| Formula | Space group | Case | Functional | Remark | Result |
|---|---|---|---|---|---|
| the gas-phase dissociative ionization e⁻ + CHI3 → CI3⁺ + H + 2 e⁻ | - | - | r²SCAN-D4//ωB97X-D3(BJ) | - | 0 K thermochemical threshold energy 11.06 eV |
| monoclinic zirconia | - | F interstitial adjacent to the H interstitial (F_i–H_i), lowest-energy structure taken separately for each charge | HSE06 | the pair may not be bound; it may have changed its form; not checked against measurements | formation energy at -2% (001) biaxial strain relative to the unstrained crystal, charge state -2, Fermi level at the valence band maximum 302 meV |
| bare tungsten(110) | - | reaction [C6H4N3]H* + Hf(NMe2)4 → [C6H4N3]Hf(NMe2)3* + HNMe2 (Hf(NMe2)4 = tetrakis(dimethylamido)hafnium) at a full inhibitor layer of benzotriazole (bound by benzotriazole → C6H5N3*; 2.0 per nm²), 1.48 nm² supercell | optB88-vdW//r²SCAN+rVV10 | not checked against measurements | ΔE_TS (vs. separated reactants) -0.83 eV; E_TS − E_IS, with the adsorbed state as initial state (IS) 0.42 eV; reaction energy from the separated reactants to the adsorbed products -1.66 eV; net reaction energy with reactants and products at infinite separation -0.93 eV |
| Ru(0001) surface with a 1/4 ML p(2×2) oxygen adlayer in hcp hollow sites | - | surface Ru atom (bonded to O and 9 Ru, and to C of the adsorbate; 1.0 Å below the adsorbate-free surface's top heavy atom) beside the adsorbed product of the step Ru(EtCp)2 → Ru(EtCp)* + EtCp*, adsorbed at an areal density of 0.99/nm² | PBEsol ΔSCF on r²SCAN+rVV10 geometries | its lab check passed, but had no case like this; the product may have lower forms | binding energy E_b of the ruthenium 3d5/2 level with respect to the Fermi energy after calibration to one experimental line 279.92 eV; ΔE_B(Ru 3d5/2) relative to the substrate line -0.07 eV |
| a-SiO2 (normal density, bond-switching model) | - | one H2O molecule, energetically preferred site in one glass model, centered 2.93 Å from the nearest atom of the unperturbed network, closest approach H–O at 2.04 Å | rev-vdW-DF2 on r²SCAN+rVV10 geometries | not checked against measurements; the glass is a bond-switching model | solution energy E_sol (gas-phase reference, negative = bound) -0.47 eV |
| Ca-substituted perovskite SrHfO3 (2 Ca on Sr sites per 8 formula units) | - | one quasi-random realization, no residual stress | GGA-PBEsol | not checked against measurements | E − 0.75 E(perovskite SrHfO3) − 0.25 E(perovskite CaHfO3) 35.4 meV per formula unit |
| bixbyite indium oxide | - | Co atom occupying an In lattice site (Co_In), S6 site of the In sublattice, no net charge | r²SCAN | - | Co off-centering distance d_off 0.00 Å |
| single copper adatom on a bare MgO(100) surface | - | - | r²SCAN+rVV10 | - | distance to the closest O atom at the transition state for the easiest surface hop 2.43 Å; height h at the TS of the most favorable hop, above the top atom of the clean surface 1.98 Å; net atomic charge from Bader analysis at the saddle of the easiest hop -0.13 e; unsigned Hirshfeld spin moment of the adatom in the transition state for the easiest hop 0.71 μ_B |
| beta-gallium oxide | - | P atom occupying an O lattice site (P_O), 4i Wyckoff site, 3 Ga neighbours, mean distance 1.87 Å | DD-RSH-CAM | a further charge may be stable; this method missed its lab check | max. stable charge state q 5 e; lowest charge state that is stable -1 e |
| B-Ta2O5 | C2/c | interstitial Ag | r²SCAN with HSE06 band edges | a lower state may be missing; such peaks were too low in GaN | vertical emission energy for radiative electron capture by the +2 state 2.11 eV |
| molecular O2 trapped interstitially in an amorphous In/Ga/Zn oxide, In:Ga:Zn = 10:1:1 | - | averaged over void-adjacent sites | HSE06 | a learned potential made the glass; not checked against measurements, and a related check on crystals missed | effective correlation energy U 0.14 eV |
| 4H-silicon carbide | P63mc | B atom occupying a C lattice site adjacent to a C vacancy (B_C–V_C), lowest-energy structure taken separately for each charge | r²SCAN | not checked against measurements | lowest principal value of the force dipole tensor at defect charge q = +1, Fermi level at the top of the valence band (positive when it dilates the crystal) 4.5 eV; middle eigenvalue of the elastic dipole tensor, charge state +1, E_F at the valence band maximum (positive for lattice expansion) 5.5 eV; most positive principal value of the elastic dipole tensor for charge state +1, Fermi level pinned at the VBM (positive for an expansive defect) 9.1 eV |
| aqueous equilibrium [Ag(NH3)3]⁺ + NH3 ⇌ [Ag(NH3)4]⁺ | - | - | LC-ωPBE-D3(BJ)/SMD//B3LYP-D4 with no outer waters | the same calculation in ωB97M-V/SMD missed its lab check; the method's mean absolute error on like measurements is 8.8 log units | decadic logarithm of the complexation constant at 25 °C -1.2 |
| clean (0001) surface of cobalt | - | Si atom (in C6H15NSi; bonded to H and N, and to 3 Co of the surface) of reacted SiH3(NiPr2) (split into C6H15NSi (on Co) and 2 × H (on Co)), adsorbed at an areal density of 1.19/nm² | r²SCAN ΔSCF on r²SCAN+rVV10 geometries | not checked against measurements; other products may be lower | Si 2p3/2 binding energy shift relative to Si bonded to 3 H and N in gas-phase SiH3(NiPr2), with the work function of the adsorbate-free surface added -1.68 eV; initial-state part of the Si 2p3/2 shift (relative to Si bonded to 3 H and N in gaseous SiH3(NiPr2), after adding the adsorbate-free surface's work function) 1.65 eV; final-state (screening) part of the Si 2p3/2 shift (relative to Si bonded to 3 H and N in gaseous SiH3(NiPr2), after adding the adsorbate-free surface's work function) -3.33 eV |
| hydroxylated monoclinic HfO2(-111) surface (2.3 terminal OH/nm², 2.3 bridging OH/nm²) | - | surface Hf atom (bonded to 6 O, and to N of the adsorbate; 1.8 Å below the adsorbate-free surface's top heavy atom; one of 2 alike) beside the adsorbed product of the step O-Hf(NMe2)3* + O3 → O-Hf(NMe2)2(NMeCH2-OOOH)* (earlier: Hf(NMe2)4 binds at O-H and loses NMe2 as HNMe2), adsorbed at an areal density of 0.76/nm² | r²SCAN ΔSCF on r²SCAN+rVV10 geometries | its lab check passed, but had no case like this; the product may have lower forms; less sure for a transition metal in a compound | ΔE_B(Hf 4f7/2) relative to the substrate line 0.04 eV; initial-state contribution to the Hf 4f7/2 core-level shift relative to the substrate peak 0.07 eV; final-state (screening) contribution to the Hf 4f7/2 binding energy shift from the substrate line -0.03 eV |
| the gas-phase dissociative ionization e⁻ + SiCpH2 → SiH2 + Cp⁺ + 2 e⁻ | - | - | ωB97M-V//ωB97X-D3(BJ) | not checked against measurements | 0 K thermochemical threshold energy 10.21 eV |